The etch step (*NH)(*O)2SiF + HCl(g) → (*O)2SiClF···*NH2 (HCl adding across the Si-N back bond; NH in place of one of the site's O neighbours) on α-cristobalite SiO2(101) with 4.9 single silanols per nm² (1.63 nm² cell) was studied in rev-vdW-DF2//r2SCAN+rVV10 (remark: not checked against measurements), where its adsorption energy before reaction (negative if bound) equals -0.31 eV, its reaction energy (from the separated reactants to the product) equals 0.29 eV and its reaction energy (from the separated reactants to the product, at the best site found) equals 0.11 eV. The etch step *WOCl2 + *Cl → WOCl3(g) (the W is an adatom, and takes Cl from the terrace) on W(110) with 3.5 Cl per nm² on its terrace (1.13 nm² cell) was studied in r2SCAN+rVV10, where its zero-point correction to the activation barrier equals 0.00 eV. Within rev-vdW-DF2, *Al(Me-amd)I → *AlI + *Me-amd on IrAl(110) (Al/Ir termination) (Me-amd: N,N'-dimethylacetamidinate) (remark: DFT didn't follow the whole path) is found to have a Al-N distance in the transition state (breaking bond) of 1.91 Å, a magnitude of the transition state's imaginary frequency (rigid slab) of 108 cm-1, a net Bader charge on the adsorbate in the transition state of 0.44 e and a zero-point correction to the forward barrier of 0.01 eV. Within HSE06 on r2SCAN geometries, an O atom (bonded to 1 Ga and 2 Zn; 2.67 Å from the defect) at an O vacancy (charge 0; the missing O was bonded to 1 In and 3 Zn; nearest metals Zn at 1.8 Å, In at 1.9 Å, Zn at 2.3 Å and Zn at 2.7 Å) in low-density a-InGaZnO₄ model with ρ = 5.24 g·cm⁻³ (remark: such values missed their lab check; a learned potential made the glass) is found to have a quadrupole coupling C_Q of ¹⁷O of 5.45 MHz. the reaction CH3CN* + O* → CH2CN* + OH* on Ni(111) was studied in optB88-vdW//rev-vdW-DF2 (remark: the same calculation in rev-vdW-DF2 missed its lab check), where its activation barrier from the separately adsorbed reactants equals 1.29 eV. Within DFT-HSE06, N on S's site beside N on S's site in the same plane in free-standing monolayer 2H-MoS2 (remark: a lower bound, as the guest's own compounds aren't counted; not checked against measurements) is found to have a formation energy when neutral (Mo-rich, with N from N2 gas) of 1.47 eV and a formation energy when neutral (S-rich, with N from N2 gas) of 4.39 eV. NEt3 adsorbed on bare RuO2(110) (coverage 0.85 per nm², intact) was studied in vdW-DF2 (remark: the same calculation in r2SCAN+rVV10 missed its lab check), where its adsorption energy (negative if bound) equals -1.34 eV. a single Cu adatom on Co(0001) under 1.5% of biaxial compression was studied in r2SCAN+rVV10 (remark: not checked against measurements), where its hopping diffusion barrier in the easiest direction equals 0.056 eV. a single B-for-Si substitution 3.5 Å beneath the terminating Ni layer of δ-Ni₂Si(100) (axes b < a < c) was studied in BEEF-vdW on rescaled rev-vdW-DF2 geometries (remark: the same calculation in rev-vdW-DF2 missed its lab check on pure metals; the clean slab may be magnetic), where its substitution energy (B taken from gaseous BH3 minus 3/2 H2, Si returned to solid Si) equals 0.36 eV. the transition-state structure for O diffusing into the Pd(100) slab (1.6 O atoms/nm², between its most stable site up to 2.15 Å deep and that 2.15 to 4.3 Å deep) was studied in rev-vdW-DF2, where its height of O above the clean surface's top atoms equals -2.36 Å, its distance from O to the nearest Pd equals 1.94 Å and its Bader charge of O equals -0.72 e. the gas-phase dissociative electron attachment e⁻ + InMe2Cl → InMeCl⁻ + CH3 was studied in ωB97M-V//ωB97X-D3(BJ) (remark: not checked against measurements), where its thermochemical threshold energy at 0 K equals 0.59 eV. Within transition-state theory on RPBE with r2SCAN+rVV10's prefactor, a single Cu adatom on 3% biaxially tensile-strained Ta(110) (remark: not checked against measurements) is found to have a rate per path of hopping in the easiest direction (25 °C) of 9.8e+06 s⁻¹, a rate per path of hopping in the easiest direction (100 °C) of 1e+08 s⁻¹, a rate per path of hopping in the easiest direction (250 °C) of 1.4e+09 s⁻¹ and a rate per path of hopping in the easiest direction (400 °C) of 6.1e+09 s⁻¹. Si on O's site in ferroelectric LiNbO3 [R3c] was studied in DFT-r2SCAN, where its distance from the Si atom to its nearest neighbour, O (charge +1) equals 1.68 Å, its displacement of the Si atom from the lattice site (charge +1) equals 1.56 Å, its distance from the Si atom to its nearest neighbour, O (charge 0) equals 1.72 Å and its displacement of the Si atom from the lattice site (charge 0) equals 1.08 Å. Within DFT-r2SCAN, polar orthorhombic (Pca21) HfO₂ ((001) film at +2% biaxial strain, uniform polarization reversal with the polar and spacer layers swapping roles) (remark: not checked against measurements) is found to have a switching barrier of 19.3 meV per formula unit and a spontaneous polarization (half the charge switched along c) of 43.9 μC/cm². Within RPBE//rev-vdW-DF2, the surface reaction Mo(acac)2(ads) + H(ads) → Mo(acac)(ads) + Hacac(ads) on Mo(110) (Hacac: acetylacetone (enol), acac: acetylacetonate) (remark: this method puts whole depositions too far uphill) is found to have a reaction energy (each species adsorbed separately) of 0.92 eV. the gas-phase dissociative ionization e⁻ + GeMe(OMe) → Ge(OMe) + CH3⁺ + 2 e⁻ was studied in r2SCAN-D4//ωB97X-D3(BJ) (remark: not checked against measurements), where its thermochemical threshold energy at 0 K equals 12.75 eV.